Computed values

[PBEsol] hexagonal Tl₃OAt [No. 194], neutral astatine-site vacancy (VAt), 30 atoms per supercell (remark: doubtful): total spin magnetic moment of the cell = 0.000 μB, highest spin moment of any atom = 0.000 μB
[PBEsol] rhombohedral HgMnO₃ [No. 148], neutral oxygen-site vacancy (VO), 40 atoms per supercell: total spin magnetic moment of the cell = 0.000 μB, highest spin moment of any atom = 2.429 μB
[PBE0-1/3] indium(III) arsenide (InAs), manganese replacing indium (MnIn), dopant: Mn, 6.25% (remark: doubtful: the k-mesh, or the interpolation on it, may be too coarse): total spin magnetic moment of the cell = 2 μB, highest spin moment of any atom = 4.299 μB
[rev-vdW-DF2] AA-stacked graphite (carbon), nitrogen substitutional (NC), 1 out of 36 (remark: doubtful): total spin magnetic moment of the cell = 0.343 μB, highest spin moment of any atom = 0.029 μB
[GAM] In7GaTe2Se6 [P3m1], neutral In vacancy (site 6 of 7), 48-atom cell (remark: doubtful): total spin magnetic moment of the cell = 0.334 μB, highest spin moment of any atom = 0.019 μB
[mBEEF] cubic magnesium hexafluorozirconate (MgZrF₆) [No. 225], niobium replacing zirconium (NbZr), 1 out of 4: total spin magnetic moment of the cell = 0.999 μB, highest spin moment of any atom = 0.848 μB
[AK13] VIn2AlO6 [R3], neutral V-on-In antisite (site 2 of 2), 40-atom cell: total spin magnetic moment of the cell = 9.998 μB, highest spin moment of any atom = 1.957 μB
[r²SCAN+D3(BJ)-ATM] CdZn5SeTe5 [P3m1], neutral Cu interstitial, 36-atom cell (remark: doubtful: the moment doesn't fit the electron count, so bands are partly filled on this k-mesh): total spin magnetic moment of the cell = 0.713 μB, highest spin moment of any atom = 0.077 μB
[PBEsol+SOC] ScIn3Al4N8 [P3m1], Cd substituting for Al (site 2 of 4), 8.33% Cd (remark: doubtful): total spin magnetic moment of the cell = 0.365 μB, highest spin moment of any atom = 0.051 μB, highest atom-resolved orbital moment mL in absolute value = 0.001 μB
[LDA] trigonal MgCd₄ZnTe₆ [No. 156], silver replacing cadmium (AgCd) (site 3 of 4), 1 out of 12 (remark: doubtful): total spin magnetic moment of the cell = 0.349 μB, highest spin moment of any atom = 0.035 μB
[SCAN+rVV10] rhombohedral Mg₂Cd₃S₄Se [No. 160], manganese replacing cadmium (MnCd) (site 3 of 3), dopant: Mn, 16.7%: total spin magnetic moment of the cell = 5 μB, highest spin moment of any atom = 4.454 μB
[r2SCAN] alpha-tellurium dioxide, hydrogen replacing oxygen (HO), 1 out of 16: total spin magnetic moment of the cell = 1 μB